Calculated properties

amorphous Al2O3 with 7.2 F atoms/nm², surface F atom (bonded to 2 Al; 0.2 Å above the adsorbate-free surface's top heavy atom) beside intact adsorbed SiF4, areal coverage of 0.90 per square nanometer / r2SCAN+rVV10 (remark: one small patch, and a learned potential made the glass; the surface is metastable, as it has a lower form; at best metastable, as a reacted form is lower; a bond of the surface opens) / minimum F–Al bond length 1.83 Å / F-Al bond length (max) 1.91 Å
AlN(0001) with 3/4 ML of F (1 ML = one per top-layer Al atom), surface F atom (bonded to 2 Al; 0.5 Å below the surface's top heavy atom; one of 6 alike) / r2SCAN+rVV10 (remark: the slab has an unscreened polarization field) / minimum F–Al bond length 1.84 Å / F-Al bond length (max) 2.12 Å